DFT results

When vacancy-mediated Ge diffusion in hexagonal molybdenum monocarbide (P-6m2) (on the Mo sublattice, in a pair with one Mo vacancy) is calculated with RPBE on r2SCAN geometries (remark: not checked against measurements; activation energies built on it missed their lab check), the activation energy for migration within the (001) plane is 2.71 eV, the Em (3D), upper bound is 3.26 eV and the peak energy of the highest impurity–vacancy exchange step, measured from the most strongly bound impurity–vacancy pair is 0.40 eV.

We ran BEEF-vdW on rev-vdW-DF2 geometries on an ordered monolayer of the thiol C7H8S (R-SH → RS* + ½ H2, R = benzyl) on bare Mo(110) (remark: not checked against measurements; a small difference, which magnifies errors) and found that its reaction energy per additional molecule as coverage goes from 3.58 to 4.09 nm⁻² (negative if favourable) is -2.1 eV and its reaction energy per additional molecule as coverage goes from 4.09 to 4.77 nm⁻² (negative if favourable) is -0.7 eV.

We ran harmonic transition-state theory on r2SCAN+rVV10//rev-vdW-DF2 on the reaction Rh(cod)(Cp)* → Rh(cyclo[CCHCHCHCH])(cod)* + H* on Rh(211) precovered with 7.9 NH per nm² (1.78 nm² cell, cod: 1,5-cyclooctadiene) (remark: the same calculation in rev-vdW-DF2 missed its lab check on clean surfaces' barriers; the slab's lower magnetic state isn't used; may be too fast, as any rise to the separated fragments isn't counted) and found that its log10 k_fwd (s⁻¹) at 200 °C is 4.0, its log10 k_fwd (s⁻¹) at 300 °C is 5.5, its log10 k_fwd (s⁻¹) at 400 °C is 6.6 and its common logarithm of the reaction probability per surface collision from the gas phase at 300 °C, layer blocking not included is -1.7.

When an O atom (bonded to 3 Ga; 3.85 Å from the defect) at interstitial H (charge -1; as a hydroxyl; nearest metals Ga at 2.4 Å, In at 2.6 Å, Ga at 2.6 Å, Ga at 2.9 Å and In at 3.2 Å) in amorphous indium-gallium oxide (1:5 In:Ga) is calculated with DFT (r2SCAN) (remark: not checked against measurements; a learned potential made the glass; metals trap two of the electrons, and in HSE06 such forms are almost never as stable as charge +1; includes a lasting rearrangement of the glass; without the cell's charged background, about 0.2 eV higher per unit of positive charge; with the core hole its sign may differ), the O 1s binding energy shift in the initial-state approximation, relative to the O mean in the pristine film is 0.67 eV and the initial-state oxygen 1s core-electron binding energy minus that of the same atom without the defect is 0.27 eV.

We ran r2SCAN molecular dynamics on one impact of a neutral 5 eV O atom on monolayer of MoS2 (incident along the normal, aimed at a point 0.1 Å from the highest Mo atom, on a line that passes 1.77 Å from S at the top and 1.80 Å from S at the top, slab at 0 K, depths below the host's highest atom, negative above it) (remark: one trajectory, not a mean) and found that its distance between the projectile and the closest atom at time 73.6 fs is 1.79 Å, its distance between the projectile and the closest atom at time 94.7 fs is 1.39 Å, its distance between the projectile and the closest atom at time 220 fs is 1.55 Å, its distance between the projectile and the closest atom at time 303 fs is 1.29 Å, its distance between the projectile and the closest atom at time 410.3 fs is 1.71 Å and its distance between the projectile and the closest atom at time 564.8 fs is 1.66 Å.

We ran DFT (r2SCAN) on a Ga atom (bonded to 4 O; 3.76 Å from the defect) at an O vacancy (charge 0; the missing O was bonded to 2 Ga and 1 Zn; nearest metals Ga at 1.5 Å, Ga at 1.6 Å, Zn at 2.7 Å, Ga at 3.0 Å and Ga at 3.5 Å) in amorphous multicomponent oxide with In, Ga and Zn cations in a mole ratio of 1:4:1 (remark: such values missed their lab check; a learned potential made the glass) and found that its nuclear quadrupole coupling constant C_Q of ⁷¹Ga is 20.3 MHz and its asymmetry parameter of the nuclear quadrupole interaction is 0.84.

We ran r2SCAN on HSE06 geometries on the Ga-C pair (GaAl–CAl) in sapphire (aluminium oxide) (charge +2, spin 1/2, about C1 symmetry, nucleus: O with 3 Al at 1.77 to 1.87 Å, 2.74 Å from the atom with the most spin) (remark: in a test radical the isotropic part was over 25% off the all-electron value) and found that its ¹⁷O hyperfine coupling (Axx + Ayy + Azz)/3 is -5.09 MHz and its axial component of the ¹⁷O hyperfine tensor, (A∥ − A_iso)/2 is -5.26 MHz.

When a Mg atom occupying a B lattice site (MgB) in cubic boron nitride (F-43m) (net charge +1, S = 1 spin state, roughly trigonal (C_3v)) is calculated with r2SCAN on HSE06 geometries (remark: probably depends on the cell's size), the total boron spin population is -0.04 electrons, the total magnesium spin population is 0.04 electrons and the total nitrogen spin population is 2.01 electrons.

We ran TASK on an O vacancy with added NH near the interface of amorphous Al2O3 on ZnO(11-20) (in the amorphous Al2O3, 0.5 Å away from interface 1) (remark: one site in one model; the glass itself may hold the carrier; its depth differs with its charge; the same calculation in HSE06 missed its lab check) and found that its defect transition level (+2/0) above EV of ZnO is 0.20 eV.

When Cd on Pd's site in Pd2Si (P-62m) (the lowest of the inequivalent sites, rich limits set by the pure elements or spontaneous vacancies, ignoring other compounds) is calculated with optB86b-vdW on r2SCAN geometries (remark: not checked against measurements), the dissolution energy of Cd from bulk Cd (Pd-rich) is 1.05 eV and the dissolution energy of Cd from bulk Cd (Si-rich) is 0.04 eV.

We ran PBEsol on HSE06 geometries on the N-N pair (NO–NO) in α-quartz germanium oxide (P3_121) (charge +1, spin 1/2, about C1 symmetry, nucleus: Ge with 3 O at 1.72 to 1.74 Å and 1 N at 1.95 Å, 1.95 Å from the atom with the most spin) (remark: the isotropic part lacks core polarization) and found that its isotropic hyperfine coupling A_iso of the ⁷³Ge nucleus is 8.03 MHz and its ⁷³Ge anisotropic hf coupling A_aniso (A∥ = A_iso + 2A_aniso) is 0.35 MHz.

We ran PBEsol on r2SCAN geometries on Ti on V's site in V2AlC (P63/mmc) (remark: not checked against measurements) and found that its Ti impurity formation energy, referenced to bulk Ti and bulk V is -0.36 eV.